- Sc2Te3 (scandium telluride) [C2/m, monoclinic], (010)-oriented surface, ScTe2 termination above Sc2Te2, from the bulk band edges: r2SCAN+rVV10 ionization potential 4.83 eV
- nowackiite (Cu6Zn3As4S12), (10-11)-oriented surface, S termination above Cu and Zn, from the bulk band edges: r²SCAN ionization potential 5.90 eV
- BaLaCuTe3 [Pnma], (001) surface, ending in Ba over Te, from the bulk band edges: r2SCAN+rVV10 ionization potential 3.23 eV
- alpha-BaZn2As2, (100)-oriented surface, a half-occupied layer of Ba termination above As, Zn, Zn, As, As, Zn, Zn, As, 2 Ba and As, from the bulk band edges: r²SCAN ionization potential 2.59 eV
- BaNiO2 (barium nickel oxide) [Cmcm, orthorhombic], (111)-oriented surface, a half-occupied layer of Ba termination above O, from the bulk band edges: HSE ionization potential 3.82 eV
- ordered CuAlSe0.5S1.5 [C2, monoclinic], (110)-oriented surface, Se termination above Al, from the bulk band edges: HSE ionization potential 6.23 eV
- NaEu(C2O4)(SO3)·3H2O [P-1, triclinic], (110)-oriented surface, O (out of OH2) termination above H, OS, O, 2 H (out of OH2) and H, from the bulk band edges: HSE ionization potential 7.29 eV
- CrGeWO6 [P42nm], (110) surface, ending in O (out of 3 O) over 2 O (out of 3 O) and Cr2Ge2W2O6, from the bulk band edges: r2SCAN+U ionization potential 7.11 eV
- SrRuTaO6 (strontium ruthenium tantalum oxide) [P312, trigonal], (0001)-oriented surface, a half-occupied layer of Sr termination above 3 O, from the bulk band edges: HSE ionization potential 5.16 eV
- BaBiO2Cl [Cmcm, orthorhombic], (010)-oriented surface, Cl termination above Ba, from the bulk band edges: HSE ionization potential 6.52 eV
- Ca2ZrS4 (calcium zirconium sulfide) [Pbam, orthorhombic], (010)-oriented surface, S termination above Ca, from the bulk band edges: r²SCAN ionization potential 5.06 eV
- Bi2(SO4)3 [C2/c, monoclinic], (20-1)-oriented surface, O termination above O and 2 O, from the bulk band edges: r²SCAN ionization potential 8.51 eV
- La3Au3Sb4 [I-43d], (100) surface, ending in half a plane of La2Au2 over 2 Sb, from the bulk band edges: r2SCAN+rVV10 ionization potential 4.30 eV
- Ba3Se4I2 [C2/c, monoclinic], (11-1)-oriented surface, I termination above Se, from the bulk band edges: HSE ionization potential 5.10 eV
- ordered Ba0.25Sr0.25Ca0.5Se [P2/m, monoclinic], (10-1)-oriented surface, Se termination above SrCa, from the bulk band edges: HSE ionization potential 5.24 eV
- Sr4(CN2)N2 [Pnma, orthorhombic], (001)-oriented surface, Sr termination above Sr and N, from the bulk band edges: HSE ionization potential 2.20 eV
- La3BiO3 (lanthanum bismuth oxide) [C2/m, monoclinic], (100)-oriented surface, O termination above La2Bi, from the bulk band edges: r²SCAN ionization potential 2.51 eV
- TiNbO4 (titanium niobium oxide) [I41md, tetragonal], (100)-oriented surface, O termination above TiNbO2, from the bulk band edges: HSE ionization potential 5.74 eV
- BaGe7P12 [R-3, rhombohedral], (11-20)-oriented surface, P termination above P and BaGe, from the bulk band edges: r²SCAN ionization potential 4.91 eV
- stannite Cu2MnSnSe4, (103)-oriented surface, a half-occupied layer of Mn termination above Se, from the bulk band edges: r²SCAN ionization potential 5.30 eV
- Ag2ZnAlF7 [Imma], (011) surface, ending in 2 F over F, from the bulk band edges: HSE ionization potential 8.39 eV
- NiMnO2F2 [P2/c, monoclinic], (100)-oriented surface, a half-occupied layer of F termination above a half-occupied layer of Ni, a half-occupied layer of F and O, from the bulk band edges: HSE ionization potential 9.18 eV
- C14H10AgN5O3S2 [P2/c, monoclinic], (001)-oriented surface, O termination above AgNO, from the bulk band edges: HSE ionization potential 7.42 eV
- Ca2ZrO4 (calcium zirconium oxide) [Pbam, orthorhombic], (010)-oriented surface, O termination above Ca, from the bulk band edges: HSE ionization potential 5.75 eV